When Sn3Si3N8 [C2] is calculated with DFT-HSE06, the computed band gap is 2.8 eV.